When TiRhAu (space group C2/c) is calculated with DFT-LDA, the DOS within ~0.2 eV of E_F is 0.475 states/eV per atom.
We ran r2SCAN+SOC on TaWAu8 (space group Cmmm) and found that its heat of formation is 0.04 eV per atom.